## SiC (silicon carbide) (F$\bar{4}$3m, no. 216), Si-site Al in the core of the 90° Si-core Shockley partial, Burgers vector 1/6⟨112⟩, line along ⟨110⟩, glide plane (111), core structure: glide set, with the double-period reconstruction, one defect per 12.3 Å of line
dielectric-dependent r2SCAN hybrid on r2SCAN geometries results
remark: the same calculation in r2SCAN missed its lab check in Si
segregation energy from the bulk (charge state -1) to the dislocation core (charge state +1), Fermi level at mid-gap, sign chosen so that positive means attraction: 0.78 eV